DFT results

KLi3GeO4 (P-1) by r2SCAN => Fröhlich α (electrons) 2.59, conduction-band polaron binding energy 168 meV, m*_pol (electron) 0.89 m_0, Fröhlich coupling constant α for holes 7.13, average longitudinal optical (LO) phonon energy 63 meV
alpha-sodium azide by r2SCAN => Fröhlich α (electrons) 4.73, conduction-band polaron binding energy 197 meV, Fröhlich coupling constant α for holes 7.00, average longitudinal optical (LO) phonon energy 40 meV